DFT results

Q: What does r²SCAN give for BaCu6Sn2 in P4/mmm, tetragonal?
A: The Ba 5d contribution to N(E_F) in states per eV per Ba atom is 0.46, the Cu 3d contribution to N(E_F) in states per eV per Cu atom is 0.10, the Sn 5s contribution to N(E_F) in states per eV per Sn atom is 0.054 and the Sn 5p contribution to N(E_F) in states per eV per Sn atom is 0.52.

Q: What does r²SCAN give for NiPt2Te4 in C2/m, monoclinic?
A: The Ni 3d contribution to N(E_F) in states per eV per Ni atom is 0.57, the Pt 5d contribution to N(E_F) in states per eV per Pt atom is 0.32, the Te 5s contribution to N(E_F) in states per eV per Te atom is 0.040 and the Te 5p contribution to N(E_F) in states per eV per Te atom is 0.40.

Q: What does r2SCAN+rVV10 give for SbTeSe4 in P2/m, monoclinic?
A: The Sb 5s contribution to N(E_F) in states per eV per Sb atom is 0.39, the Sb 5p contribution to N(E_F) in states per eV per Sb atom is 0.031, the Te 5s contribution to N(E_F) in states per eV per Te atom is 0.033, the Te 5p contribution to N(E_F) in states per eV per Te atom is 0.066 and the Se 4p contribution to N(E_F) in states per eV per Se atom is 0.43.

Task: estimate the r²SCAN result for Nd3Cu4Ge4 in Immm, orthorhombic.
Answer: Nd 5d contribution to N(E_F) in states per eV per Nd atom 0.33, Cu 3d contribution to N(E_F) in states per eV per Cu atom 0.090, Ge 4s contribution to N(E_F) in states per eV per Ge atom 0.011 and Ge 4p contribution to N(E_F) in states per eV per Ge atom 0.20

Q: What does r²SCAN give for La3PdAg in P-1?
A: The La 5d contribution to N(E_F) in states per eV per La atom is 1.04, the La 4f contribution to N(E_F) in states per eV per La atom is 0.10, the Pd 4d contribution to N(E_F) in states per eV per Pd atom is 0.12 and the Ag 4d contribution to N(E_F) in states per eV per Ag atom is 0.059.

Q: What does r²SCAN give for Co2Se3 in R-3c, rhombohedral?
A: The Co 3d contribution to N(E_F) in states per eV per Co atom is 0.33 and the Se 4p contribution to N(E_F) in states per eV per Se atom is 0.099.

Task: estimate the r²SCAN result for LaNiCuAl2 in P4/nmm, tetragonal.
Answer: La 5d contribution to N(E_F) in states per eV per La atom 1.17, La 4f contribution to N(E_F) in states per eV per La atom 0.099, Ni 3d contribution to N(E_F) in states per eV per Ni atom 0.62, Cu 3d contribution to N(E_F) in states per eV per Cu atom 0.15 and Al 3p contribution to N(E_F) in states per eV per Al atom 0.84

Task: estimate the r²SCAN result for Sr2Pt4ZnIn3 in P-4m2, tetragonal.
Answer: Sr 4d contribution to N(E_F) in states per eV per Sr atom 0.34, Pt 5d contribution to N(E_F) in states per eV per Pt atom 0.26, Zn 3d contribution to N(E_F) in states per eV per Zn atom 0.007, In 5s contribution to N(E_F) in states per eV per In atom 0.089 and In 5p contribution to N(E_F) in states per eV per In atom 0.52

Task: estimate the r²SCAN result for La2PdSi3 in P6/mmm, hexagonal.
Answer: La 5d contribution to N(E_F) in states per eV per La atom 0.81, La 4f contribution to N(E_F) in states per eV per La atom 0.084, Pd 4d contribution to N(E_F) in states per eV per Pd atom 0.19 and Si 3p contribution to N(E_F) in states per eV per Si atom 0.28

Task: estimate the r²SCAN result for YZr2Sn in Cmcm, orthorhombic.
Answer: Y 4d contribution to N(E_F) in states per eV per Y atom 0.71, Zr 4d contribution to N(E_F) in states per eV per Zr atom 0.50, Sn 5s contribution to N(E_F) in states per eV per Sn atom 0.005 and Sn 5p contribution to N(E_F) in states per eV per Sn atom 0.065

Q: What does r²SCAN give for LaCoGe3 in I4mm, tetragonal?
A: The La 5d contribution to N(E_F) in states per eV per La atom is 0.21, the La 4f contribution to N(E_F) in states per eV per La atom is 0.099, the Co 3d contribution to N(E_F) in states per eV per Co atom is 0.63, the Ge 4s contribution to N(E_F) in states per eV per Ge atom is 0.040 and the Ge 4p contribution to N(E_F) in states per eV per Ge atom is 0.21.

Task: estimate the r²SCAN result for Sc2Mg3AgAu2 in P-4m2.
Answer: Sc 3d contribution to N(E_F) in states per eV per Sc atom 1.17, Ag 4d contribution to N(E_F) in states per eV per Ag atom 0.061 and Au 5d contribution to N(E_F) in states per eV per Au atom 0.066

Task: estimate the r²SCAN result for MgMn3Ru3P4 in P-6m2, hexagonal.
Answer: Mn 3d contribution to N(E_F) in states per eV per Mn atom 0.47, Ru 4d contribution to N(E_F) in states per eV per Ru atom 0.89 and P 3p contribution to N(E_F) in states per eV per P atom 0.28

Q: What does r²SCAN give for ErPdAl in Pnma, orthorhombic?
A: The Er 5d contribution to N(E_F) in states per eV per Er atom is 0.51, the Pd 4d contribution to N(E_F) in states per eV per Pd atom is 0.12 and the Al 3p contribution to N(E_F) in states per eV per Al atom is 0.38.

Q: What does r²SCAN give for NbV5Sb2 in P-4m2, tetragonal?
A: The Nb 4d contribution to N(E_F) in states per eV per Nb atom is 0.29, the V 3d contribution to N(E_F) in states per eV per V atom is 0.55, the Sb 5s contribution to N(E_F) in states per eV per Sb atom is 0.002 and the Sb 5p contribution to N(E_F) in states per eV per Sb atom is 0.016.

Task: estimate the r²SCAN result for RhSnIrO6 in P42nm.
Answer: Rh 4d contribution to N(E_F) in states per eV per Rh atom 0.29, Sn 5s contribution to N(E_F) in states per eV per Sn atom 0.009, Sn 5p contribution to N(E_F) in states per eV per Sn atom 0.009, Ir 5d contribution to N(E_F) in states per eV per Ir atom 0.43 and O 2p contribution to N(E_F) in states per eV per O atom 0.10

Task: estimate the r²SCAN result for TiVAs in Pnma.
Answer: Ti 3d contribution to N(E_F) in states per eV per Ti atom 0.68, V 3d contribution to N(E_F) in states per eV per V atom 0.58, As 4s contribution to N(E_F) in states per eV per As atom 0.004 and As 4p contribution to N(E_F) in states per eV per As atom 0.052

Task: estimate the r²SCAN result for PdPt6In in P4/mmm, tetragonal.
Answer: Pd 4d contribution to N(E_F) in states per eV per Pd atom 0.96, Pt 5d contribution to N(E_F) in states per eV per Pt atom 1.12, In 5s contribution to N(E_F) in states per eV per In atom 0.063 and In 5p contribution to N(E_F) in states per eV per In atom 0.13

Task: estimate the r²SCAN result for bilayer perovskite Sr3Rh2O7.
Answer: Sr 4d contribution to N(E_F) in states per eV per Sr atom 0.047, Rh 4d contribution to N(E_F) in states per eV per Rh atom 1.20 and O 2p contribution to N(E_F) in states per eV per O atom 0.26

Task: estimate the r²SCAN result for MgTaPd2 in P4/mmm, tetragonal.
Answer: Ta 5d contribution to N(E_F) in states per eV per Ta atom 1.00 and Pd 4d contribution to N(E_F) in states per eV per Pd atom 0.25

Task: estimate the r²SCAN result for Pd9Pt2Ag in P4/mmm, tetragonal.
Answer: Pd 4d contribution to N(E_F) in states per eV per Pd atom 1.34, Pt 5d contribution to N(E_F) in states per eV per Pt atom 1.59 and Ag 4d contribution to N(E_F) in states per eV per Ag atom 0.16

Task: estimate the r²SCAN result for V4SnC2P in P-6m2.
Answer: V 3d contribution to N(E_F) in states per eV per V atom 0.97, Sn 5s contribution to N(E_F) in states per eV per Sn atom 0.076, Sn 5p contribution to N(E_F) in states per eV per Sn atom 0.16, C 2p contribution to N(E_F) in states per eV per C atom 0.067 and P 3p contribution to N(E_F) in states per eV per P atom 0.060

Task: estimate the r2SCAN+rVV10 result for SrAg2InSe4 in I-42m, tetragonal.
Answer: Ag 4d contribution to N(E_F) in states per eV per Ag atom 0.21, Sr 4d contribution to N(E_F) in states per eV per Sr atom 0.040, In 5s contribution to N(E_F) in states per eV per In atom 0.009, In 5p contribution to N(E_F) in states per eV per In atom 0.040 and Se 4p contribution to N(E_F) in states per eV per Se atom 0.32

Task: estimate the r²SCAN result for Sr2Pt3CuSi4 in P-4m2, tetragonal.
Answer: Sr 4d contribution to N(E_F) in states per eV per Sr atom 0.43, Pt 5d contribution to N(E_F) in states per eV per Pt atom 0.26, Cu 3d contribution to N(E_F) in states per eV per Cu atom 0.16 and Si 3p contribution to N(E_F) in states per eV per Si atom 0.45